DFT results

A (100)-oriented surface of MnCoSi in #62 (5.6 Å film) was studied in DFT-LDA, where its electron work function equals 4.3 eV.

Sc2Ge2Se5 in P-3m1 was studied in HSE, where its calculated band-gap energy equals 1.3 eV.

MoSeTe in #186 was studied in optB86b-vdW, where its hole eff. mass (directional harmonic avg.) equals 1.088 mₑ.

Within PBE+D3, the (11-20) surface of KHgAs in P63/mmc (6.8 Å film) (remark: doubtful: it includes the strain energy of another functional's geometry) is found to have a surface formation energy of 0.5 J m-2.

LuScNi2Sb2 in #160 was studied in GGA-PBEsol, where its calculated largest gap near EF equals 0.226 eV and its calculated E_LUMO − E_HOMO equals 0.226 eV.

Within HSE06@PBE, a (111)-oriented surface of Mg3P2 in #224 (10.4 Å film) is found to have a calculated minimum direct band gap of 2.075 eV. In the lab, bulk Mg3P2 (Ia-3) shows a band gap of 1.6 eV (approximate value).

A neutral missing oxygen atom (next to 1 Ti) in tetragonal perovskite BaTiO3 (30-atom cell, from the pure elements) was studied in SevenNet-0 (machine-learned potential), where its defect formation enthalpy ΔHf equals 4.9 eV.

Within GGA-PBE, InGaAs2 in #156 is found to have a formation enthalpy of -0.3 eV per atom.

Sr2AlInSn2 in #186 was studied in PET-MAD-S 1.6 (machine-learned potential), where its formation enthalpy equals -0.6 eV per atom.

A (100)-oriented surface of ZrTiO4 in #31 (5.8 Å film) was studied in GGA-PBEsol, where its average nearest-neighbour interatomic distance equals 1.838 Å, its height difference between the highest and lowest nuclei in the film equals 5.121 Å and its shortest nearest-neighbor distance equals 1.800 Å.

The (100) surface of ZrTiGe2Si2 in C2 (8.7 Å film) was studied in r²SCAN, where its electron work function equals 4.0 eV.

Within GGA-PBEsol, Zr substituting for Y (site 3 of 3) in Y3Sc4N7 in R3m (1 in 9) (remark: doubtful: it relaxed to a cell whose proportions differ from the given one's by over 8%) is found to have a ΔE_sub of -1.0 eV.

Within MACE-MPA-0 (machine-learned potential), Ba4Si3GeO12 in #1 is found to have a vt (polycrystal) of 2.517 km/s and an elastic-constant Debye temperature TD of 324.1 K.

A (100)-oriented surface of MnP-type NiSi in #62 (10.3 Å film) was studied in GGA-PBEsol, where its electron work function equals 4.9 eV. In experiments on NiSi (Pnma), the work function is 4.82 eV.

A (10-10)-oriented surface of alpha-NaS (4.4 Å film) was studied in GGA-PBE, where its valence band maximum below the vacuum level equals 3.5 eV.

CaSn3S4 in #221 was studied in r²SCAN, where its GH equals 32.65 GPa, its E_Hill equals 82.76 GPa, its elastic tensor component C11 equals 140.7 GPa, its elastic tensor component C12 equals 18.58 GPa, its elastic tensor component C44 equals 20.89 GPa and its max. Γ phonon freq. (computed cell) equals 215.2 1/cm.

A substitutional cadmium impurity at the indium site in Au3In in #59 (25% Cd) was studied in r²SCAN, where its electronic density of states near the Fermi level (within about 0.4 eV) equals 0.297 states/eV per atom.

Within DFT-LDA, CdAl2SO3 in R-3m (remark: doubtful: it includes the strain energy of another functional's geometry) is found to have an energy of mixing ΔE_mix (reference states: CdAl2O4 and CdAl2S4, both in space group Fd-3m) of 169.8 meV/atom.

Within PW91, a neutral interstitial fluorine atom in ScAlN2 in #160 (28-atom cell, from the pure elements) (remark: doubtful: it includes the strain energy of another functional's geometry) is found to have a defect formation enthalpy ΔHf of -0.8 eV.

Within GGA-PBEsol, SnGeSi2O8 in #1 is found to have a theoretical density of 3.185 g/cm³, an average nearest-neighbour interatomic distance of 1.683 Å, a unit cell dimension a of 5.121 Å, a b lattice parameter of 5.217 Å, a c-axis length of 7.328 Å and a mean interatomic distance between germanium and its 4 nearest neighbouring atoms of 1.750 Å.

A substitutional aluminum impurity at the silicon site in Mg2SnSiO6 in #146 (1 in 4) was studied in r2SCAN+D3(BJ), where its ΔE_sub equals 1.9 eV.

Within optB88-vdW, Ta2NbVC2 in #156 is found to have a calculated E_LUMO − E_HOMO of 0.000 eV.

A (001)-oriented surface of alpha-cristobalite SiO2 in #96 (8.6 Å film) was studied in r²SCAN, where its EA equals 3.9 eV. Experimentally, SiO2 (phase not stated) has an electron affinity of 0.9 eV.

Within PW91, a (010)-oriented surface of BaAu2PbO4 in #12 (3.8 Å film) is found to have a calculated minimum direct band gap of 0.607 eV.

Within PET-MAD-S 1.6+D3(BJ) (machine-learned potential), YScN2 in #129 is found to have a bulk modulus B of 161 GPa.

Within GGA-PBE, the (11-20) surface of TiTaCAl in R3m (6.1 Å film) is found to have a calculated band-gap energy of 0.0 eV.

A (111)-oriented surface of bcc Fe (9.8 Å film) was studied in DFT-LDA, where its electronic density of states near the Fermi level (within about 0.2 eV) equals 1.200 states/eV per atom, its spin polarization P close to the Fermi level equals 7.28 % and its maximum site-projected spin moment equals 2.957 μ_B.

In substituting for Bi in Li2MgBi in P4/mmm (1 in 8) was studied in r²SCAN (remark: doubtful), where its electronic density of states near the Fermi level (within about 0.4 eV) equals 0.279 states/eV per atom.

A substitutional platinum impurity at the chromium site in CdCr2S4 thiospinel (25% Pt) was studied in GGA-PBEsol, where its unit cell dimension a equals 10.16 Å, its mean dopant–neighbour distance over the 6 closest atoms equals 2.419 Å and its relative change in volume per atom equals 0.427 %.

Mo2S2SeTe in #8 was studied in GLLB-SC (remark: doubtful), where its effective mass of electrons equals 0.57 mₑ.

The (10-10) surface of wurtzite GeC in P63mc (14.1 Å film, hydrogen-capped) was studied in HSE06@PBE, where its calculated band-gap energy equals 3.4 eV.

Within GGA-PBE, a (110) surface slab of HfCoSi (about 8 Å thick (on the ordered crystal's own axes), with Fe for the outermost Co) is found to have a magnetic moment per atom of 0.2 Bohr magnetons per atom.